Computed values

We ran ωB97M-V//ωB97X-D3(BJ) on S⁻ formation from gas-phase PbS⁻ by Pb atom loss (remark: not checked against measurements; an atom's spin-orbit lowering may be too small) and found that its dissociation energy at 0 K is 2.73 eV.
When the fragmentation pathway [SiCl2(OSiH3)]⁺ → SiCl(OSiH3) + [Cl]⁺ (gas phase) is calculated with ωB97M-V//ωB97X-D3(BJ) (remark: not checked against measurements), the dissociation energy at 0 K is 8.44 eV.
We ran ωB97M-V//ωB97X-D3(BJ) on the gas-phase dissociation Rh(cod)⁺ → Rh⁺ + cod (cod: 1,5-cyclooctadiene) (remark: not checked against measurements; far from the other functionals; an atom's spin-orbit lowering may be too small) and found that its dissociation energy at 0 K is 3.90 eV.
When the gas-phase dissociation TaF3(NH2)⁻ → TaF3 + NH2⁻ is calculated with ωB97M-V//ωB97X-D3(BJ) (remark: not checked against measurements), the dissociation energy at 0 K is 4.46 eV.
We ran ωB97M-V//ωB97X-D3(BJ) on the gas-phase dissociation Ta(NtBu)Cl3⁻ → TaCl3 + NtBu⁻ (remark: not checked against measurements; a ground state's spin is unsure; spin-contaminated) and found that its dissociation energy at 0 K is 7.03 eV.
We ran ωB97M-V//ωB97X-D3(BJ) on the unimolecular decomposition of the free RuF2Cl2 cation to F + RuFCl2⁺ (remark: not checked against measurements; a ground state's spin is unsure) and found that its dissociation energy at 0 K is 2.78 eV.
We ran ωB97M-V//ωB97X-D3(BJ) on the gas-phase dissociation TeOF3⁻ → TeOF2 + F⁻ (remark: not checked against measurements) and found that its dissociation energy at 0 K is 3.26 eV.
When RhF(CO)3⁺ → RhF(CO)2⁺ + CO (gas phase) is calculated with ωB97M-V//ωB97X-D3(BJ) (remark: not checked against measurements), the dissociation energy at 0 K is 1.54 eV.
We ran ωB97M-V//ωB97X-D3(BJ) on gas-phase bond cleavage in NbOCl3⁻ yielding NbOCl2 + Cl⁻ (remark: not checked against measurements) and found that its dissociation energy at 0 K is 3.14 eV.
When the dissociation of rearranged NiI(NH2)⁺ into Ni(NH2) and I⁺ in the gas phase is calculated with ωB97M-V//ωB97X-D3(BJ) (remark: not checked against measurements; includes a large, rough spin-orbit shift; a ground state's spin is unsure), the dissociation energy at 0 K is 4.22 eV.
We ran ωB97M-V//ωB97X-D3(BJ) on the gas-phase dissociation Al(NMe2)3⁺ → Al(NMe2)2 + NMe2⁺ (remark: not checked against measurements; a ground state's spin is unsure; the ion is taken intact, though it has a lower isomer) and found that its dissociation energy at 0 K is 5.36 eV.
When the gas-phase dissociation SiF3(NEt2)⁺ → SiF2(NEt2)⁺ + F is calculated with ωB97M-V//ωB97X-D3(BJ) (remark: not checked against measurements), the dissociation energy at 0 K is 5.17 eV.
When the unimolecular decomposition of the free ReOF4 cation to O + ReF4⁺ is calculated with ωB97M-V//ωB97X-D3(BJ) (remark: not checked against measurements), the dissociation energy at 0 K is 5.21 eV.
When the unimolecular decomposition of the free CrBr2 cation to Br + CrBr⁺ is calculated with ωB97M-V//ωB97X-D3(BJ) (remark: not checked against measurements), the dissociation energy at 0 K is 1.67 eV.
When the gas-phase dissociation Cu(OMe)2⁻ → Cu(OMe)⁻ + OCH3 is calculated with ωB97M-V//ωB97X-D3(BJ) (remark: not checked against measurements; the double hybrid and the other functionals disagree), the dissociation energy at 0 K is 4.01 eV.
We ran ωB97M-V//ωB97X-D3(BJ) on the gas-phase dissociation RuFCl⁻ → RuCl⁻ + F (remark: not checked against measurements) and found that its dissociation energy at 0 K is 5.85 eV.
When the gas-phase dissociation SnCl4(NMe3)⁺ (in loosely held pieces) → SnCl4⁺ + NMe3 is calculated with ωB97M-V//ωB97X-D3(BJ) (remark: not checked against measurements), the dissociation energy at 0 K is 3.87 eV.
When the gas-phase dissociation GeCl2(NH2)⁻ → GeCl(NH2) + Cl⁻ is calculated with ωB97M-V//ωB97X-D3(BJ) (remark: not checked against measurements), the dissociation energy at 0 K is 1.44 eV.
We ran ωB97M-V//ωB97X-D3(BJ) on Rh(OH)⁻(g) → Rh⁻(g) + OH(g) (remark: not checked against measurements; a ground state's spin is unsure; spin-contaminated; an atom's spin-orbit lowering may be too small) and found that its dissociation energy at 0 K is 3.15 eV.
We ran ωB97M-V//ωB97X-D3(BJ) on the gas-phase dissociation Zn(CH2SiMe3)Cl⁻ → ZnCl⁻ + CH2SiMe3 (remark: not checked against measurements) and found that its dissociation energy at 0 K is 1.48 eV.
When Cl atom loss from gas-phase RuOCl2⁻ to give RuOCl⁻ is calculated with ωB97M-V//ωB97X-D3(BJ) (remark: not checked against measurements), the dissociation energy at 0 K is 4.07 eV.
When the gas-phase dissociation SiH(OMe)3⁺ → SiH(OMe)2⁺ + OCH3 is calculated with ωB97M-V//ωB97X-D3(BJ) (remark: not checked against measurements), the dissociation energy at 0 K is 1.70 eV.
We ran ωB97M-V//ωB97X-D3(BJ) on the gas-phase dissociation GeCl4(PMe3)⁻ → GeCl4⁻ + PMe3 (remark: not checked against measurements) and found that its dissociation energy at 0 K is 0.22 eV.
When the gas-phase dissociation Rh(hfac)(cod)⁺ → Rh(cod) + hfac⁺ (rearranged) (cod: 1,5-cyclooctadiene, hfac: hexafluoroacetylacetonato) is calculated with ωB97M-V//ωB97X-D3(BJ) (remark: not checked against measurements), the dissociation energy at 0 K is 7.18 eV.